HSE06+D3 predicts that BaCdZnAs2 [P4/nmm] has a net magnetic moment μ of 0.00 μB/atom.
DFT-r2SCAN predicts that LiLu2AgMg8S12 [P1] has a net magnetic moment μ of 0.00 μB/atom.